DFT results

HSE06+SOC run on SrSnSe2 (Cm), electrons finished: Seebeck coefficient (1e+18 cm⁻³ doping, 600 K) = -453 uV/K, Seebeck coefficient (1e+19 cm⁻³ doping, 600 K) = -262 uV/K, Seebeck coefficient (1e+20 cm⁻³ doping, 600 K) = -108 uV/K
HSE06+SOC run on Na2PtO2 (Immm), holes finished: Seebeck coefficient (1e+18 cm⁻³ doping, 600 K) = 844 uV/K, Seebeck coefficient (1e+19 cm⁻³ doping, 600 K) = 645 uV/K, Seebeck coefficient (1e+20 cm⁻³ doping, 600 K) = 447 uV/K, Seebeck coefficient (1e+21 cm⁻³ doping, 600 K) = 249 uV/K
r2SCAN+SOC run on InTaO3 (C2/m), holes finished: Seebeck coefficient (1e+18 cm⁻³ doping, 600 K) = 745 uV/K, Seebeck coefficient (1e+19 cm⁻³ doping, 600 K) = 547 uV/K, Seebeck coefficient (1e+20 cm⁻³ doping, 600 K) = 348 uV/K, Seebeck coefficient (1e+21 cm⁻³ doping, 600 K) = 146 uV/K
r2SCAN+SOC run on SrTi2O5 (C2), electrons finished: Seebeck coefficient (1e+18 cm⁻³ doping, 600 K) = -608 uV/K, Seebeck coefficient (1e+19 cm⁻³ doping, 600 K) = -411 uV/K, Seebeck coefficient (1e+20 cm⁻³ doping, 600 K) = -220 uV/K, Seebeck coefficient (1e+21 cm⁻³ doping, 600 K) = -74 uV/K